{"formula": "amorphous Hf85Lu9Sr6 oxynitride with 50% N", "xc": "r²SCAN with HSE06's shift", "remark": "a learned potential made the glass", "theoretical E_g (Tauc) [eV]": 3.29, "n at 633 nm": 2.441}
{"formula": "Te-Ge-S glass (35 at.% Ge and 15 at.% S, balance Te)", "xc": "r²SCAN with HSE06's shift", "remark": "a learned potential made the glass; this method failed a lab check: Tauc gap, between like materials", "theoretical E_g (Tauc) [eV]": 0.719}
{"formula": "Ge₃Te₅S₂ glass", "xc": "r²SCAN with HSE06's shift", "remark": "a learned potential made the glass; this method failed a lab check: Tauc gap, between like materials", "theoretical E_g (Tauc) [eV]": 0.788}
{"formula": "zirconium lanthanum titanium oxide glass (Zr₀.₅La₀.₂₅Ti₀.₂₅O₁.₈₇₅)", "xc": "r²SCAN with HSE06's shift", "remark": "a learned potential made the glass", "theoretical E_g (Tauc) [eV]": 4.47, "n at 633 nm": 2.199}